optB88-vdW run on Sn6H16O4P2 (space group P-1, no. 2) finished: me* = 0.54 m0
HSEsol run on Li2MgCdN2 (space group R3m), on the lattice of Li2MgZnN2 finished: me* = 0.24 m0